Calculated properties

Mg6CuGa (space group I4/mmm); r²SCAN; Cu 3d PDOS per atom integrated over occupied states: 9.8; occupied Cu 3d band center relative to the Fermi level: -3.21 eV; Ga 4s PDOS per atom integrated over occupied states: 1.7; occupied Ga 4s band center relative to the Fermi level: -6.45 eV; Ga 4p PDOS per atom integrated over occupied states: 3.7; occupied Ga 4p band center relative to the Fermi level: -2.87 eV
La$_2$Cu$_5$Ga$_3$ (space group Ibam, No. 72); r²SCAN; Ga 4s PDOS per atom integrated over occupied states: 1.3; occupied Ga 4s band center relative to the Fermi level: -6.42 eV; Ga 4p PDOS per atom integrated over occupied states: 2.5; occupied Ga 4p band center relative to the Fermi level: -2.41 eV
Er$_2$MoO$_6$ (space group C2/c, No. 15); r²SCAN; Er 5d PDOS per atom integrated over occupied states: 1.2; DOS-weighted average of E − E$_{VBM}$ over occupied Er 5d states: -3.07 eV; Mo 4d PDOS per atom integrated over occupied states: 3.3; DOS-weighted average of E − E$_{VBM}$ over occupied Mo 4d states: -5.16 eV; O 2p PDOS per atom integrated over occupied states: 4.8; DOS-weighted average of E − E$_{VBM}$ over occupied O 2p states: -2.82 eV
Ca$_2$PdPt$_3$Ge$_4$ (space group P$\bar{4}$m2, No. 115); r²SCAN; Ge 4p PDOS per atom integrated over occupied states: 3.0; occupied Ge 4p band center relative to the Fermi level: -3.77 eV
C8H20O4P2Se5 (space group P-1); r2SCAN+rVV10; C 2p PDOS per atom integrated over occupied states: 3.1; DOS-weighted average of E − E$_{VBM}$ over occupied C 2p states: -5.20 eV; H 1s PDOS per atom integrated over occupied states: 0.7; DOS-weighted average of E − E$_{VBM}$ over occupied H 1s states: -5.42 eV; P 3p PDOS per atom integrated over occupied states: 1.7; DOS-weighted average of E − E$_{VBM}$ over occupied P 3p states: -5.74 eV
HfPd6Te (space group P4/mmm); r²SCAN; Te 5p PDOS per atom integrated over occupied states: 4.0; occupied Te 5p band center relative to the Fermi level: -4.75 eV
Sc4AuAsSe2 (space group P2/m); r²SCAN; As 4p PDOS per atom integrated over occupied states: 4.1; occupied As 4p band center relative to the Fermi level: -3.17 eV; Se 4p PDOS per atom integrated over occupied states: 4.8; occupied Se 4p band center relative to the Fermi level: -4.72 eV
C$_{12}$H$_{10}$Br$_3$N$_2$Sb (space group P$\bar{1}$, No. 2); r2SCAN+rVV10; Sb 5s PDOS per atom integrated over occupied states: 1.9; DOS-weighted average of E − E$_{VBM}$ over occupied Sb 5s states: -7.38 eV; Sb 5p PDOS per atom integrated over occupied states: 1.8; DOS-weighted average of E − E$_{VBM}$ over occupied Sb 5p states: -3.56 eV; Br 4p PDOS per atom integrated over occupied states: 5.4; DOS-weighted average of E − E$_{VBM}$ over occupied Br 4p states: -1.81 eV
Pd5Sn2 (space group Ibam); r²SCAN; Pd 4d PDOS per atom integrated over occupied states: 9.4; occupied Pd 4d band center relative to the Fermi level: -2.98 eV; Sn 5s PDOS per atom integrated over occupied states: 1.4; occupied Sn 5s band center relative to the Fermi level: -8.09 eV; Sn 5p PDOS per atom integrated over occupied states: 2.5; occupied Sn 5p band center relative to the Fermi level: -3.92 eV
CdTh(PO$_4$)$_2$ (space group P$\bar{1}$, No. 2); r²SCAN; P 3p PDOS per atom integrated over occupied states: 1.0; DOS-weighted average of E − E$_{VBM}$ over occupied P 3p states: -4.97 eV; O 2p PDOS per atom integrated over occupied states: 5.0; DOS-weighted average of E − E$_{VBM}$ over occupied O 2p states: -2.71 eV
Fe2Co5SiB2 (space group P4/mbm); r²SCAN; Fe 3d PDOS per atom integrated over occupied states: 6.5; occupied Fe 3d band center relative to the Fermi level: -3.73 eV; Co 3d PDOS per atom integrated over occupied states: 7.9; occupied Co 3d band center relative to the Fermi level: -2.56 eV; Si 3p PDOS per atom integrated over occupied states: 3.1; occupied Si 3p band center relative to the Fermi level: -4.94 eV
Sc$_3$Ni$_5$Ga$_6$ (space group Pmmn, No. 59); r²SCAN; Sc 3d PDOS per atom integrated over occupied states: 1.9; occupied Sc 3d band center relative to the Fermi level: -2.18 eV; Ni 3d PDOS per atom integrated over occupied states: 8.9; occupied Ni 3d band center relative to the Fermi level: -2.01 eV; Ga 4s PDOS per atom integrated over occupied states: 1.1; occupied Ga 4s band center relative to the Fermi level: -7.00 eV